DFT results

With DFT-PBEsol, we obtain for monoclinic Zn9Te8Cl (No. 8) (close pair) a shortest distance between the two Cl atoms of 5.763 Å. Calculations on triclinic Se8Cl (No. 1) (close pair) with DFT-PBE yield a shortest distance between the two Cl atoms of 3.586 Å. Calculations on monoclinic Hf4S5ClSe2 (No. 8) (close pair) with r2SCAN+D3(BJ) yield a shortest distance between the two Cl atoms of 3.588 Å.